Simulation summary

tetragonal HgPbF4 (P4/mmm)
functional: PBEsol
remark: doubtful: the cell and its end members may not have kept one structure
mixing energy relative to PbF2 and HgF2 in the Fm-3m structure: -6.804 meV atom⁻¹

cubic Hg3PbF8 (Pm-3m)
functional: PBEsol
remark: doubtful: the cell and its end members may not have kept one structure
mixing energy relative to PbF2 and HgF2 in the Fm-3m structure: -10.17 meV atom⁻¹